DFT results

crystal & space group & system & theory & remark & result \\
\hline
excess Ti atom in non-crystalline Ni₅₀Ta₅₀ & - & relaxed from the largest voids, mean over sites & RPBE on r2SCAN geometries & the same calculation in r2SCAN missed its lab check; a learned potential made the glass; single hops understate the barrier to diffusion & lowest single-hop migration barrier 1.41 eV \\
Ga vacancy near the HfO₂/GaN(0001) interface & - & 6.1 Å into the GaN from interface 1, the Ga face, (0001), of GaN against HfO2, at a site bonded to 4 N & hybrid DFT (HSE06) & one site in one model; not converged with the cell's size; this method missed its lab check & E_t − E_v (-1/-3), GaN 1.72 eV; thermodynamic transition level (-1/-3), energy below the conduction band edge of GaN 1.49 eV; (-1/-3) charge transition level above the a-HfO₂ VBM 2.84 eV; E_C − E_t (-1/-3, a-HfO₂) 2.71 eV \\
an O vacancy near the interface of HfO2/SiO2 on Si(110) & - & 0.9 Å into the amorphous HfO2 from interface 2, the first interface of SiO2 with HfO2, total charge +1, reaction: H in the O vacancy → the vacancy + H on a nearby anion & r2SCAN + harmonic transition-state theory & one path at one site in one model; only H's modes are counted; no tunnelling; not checked against measurements & forward kinetic isotope effect, k_H/k_D, at 125 °C 1.6; forward kinetic isotope effect, k_H/k_D, at 400 °C 1.5 \\
amorphous In-Ga-Zn oxide (In:Ga:Zn = 1:4:1) & - & Ga atom (bonded to 4 O; to 5 O without the defect; 3.96 Å from the defect) at an O vacancy holding one H (charge -1; as H on metal; the missing O was bonded to 1 In and 3 Ga; nearest metals Ga at 1.8 Å, Ga at 2.0 Å, In at 2.5 Å, Ga at 2.5 Å and Ga at 3.1 Å) & DFT (r2SCAN) & not checked against measurements; a learned potential made the glass; metals trap two of the electrons, and in HSE06 such forms are almost never as stable as charge +1; without the cell's charged background, about 0.2 eV higher per unit of positive charge; with the core hole its sign may differ & Ga 1s binding energy shift without final-state effects, relative to the Ga average in the defect-free film -0.10 eV; defect-induced initial-state shift in the Ga 1s binding energy of the same atom 0.01 eV \\
bulk CuCl & F-43m & etch reaction CuCl(s) + CO(g) → CuCl(CO)(g) & ωB97M-V//r2SCAN+rVV10 & only r2SCAN+rVV10 has a lab check's verdict & overall reaction energy, normalised to the number of atoms removed 0.73 eV \\
cubic intermetallic CoAl & Pm3̄m & in biaxial tension in (111), equal strains in the plane, free along its normal & DFT (r2SCAN) & run without spin, though a magnetic state lies lower at the highest stress & average in-plane true stress at 12% biaxial strain 33.2 GPa; average in-plane true stress at 14% biaxial strain 35.1 GPa; average in-plane true stress at 16% biaxial strain 36.4 GPa; average in-plane true stress at 18% biaxial strain 37.0 GPa; average in-plane true stress at 20% biaxial strain 37.2 GPa; average in-plane true stress at 22% biaxial strain 36.9 GPa \\
reaction Hf(NH2)Cp2Cl* → HfCp2(NH)Cl* + H* on Hf/N-terminated HfN(100) & - & - & harmonic transition-state theory on rev-vdW-DF2 & this method missed its lab check on barriers & log10 k_f(200 °C) in s⁻¹ -1.5; log10 k_f(300 °C) in s⁻¹ 1.1; log10 k_f(400 °C) in s⁻¹ 2.8; log10 of the site-normalized backward rate constant in s⁻¹ at unit coverages, 300 °C 0.2 \\
Zr at the Rh/α-Al₂O₃ coincidence phase boundary, (111) plane of Rh against the Al-terminated (0001) plane of α-Al₂O₃ & - & one solute atom per 0.75 nm², matched at 3:1 surface cells, rotated by 30°, Al2O3 strained by -2.2% and -2.2% & DFT (r2SCAN) & not checked against measurements; an idealized interface, with no sites tried inside the Al2O3; the cell's two interfaces act on each other across the thin layer; a lower structure may exist; a lower, rearranged form isn't counted; the host has moments that may be an artifact & E_seg,min (from a bulk Rh substitutional site, negative if bound) -0.37 eV \\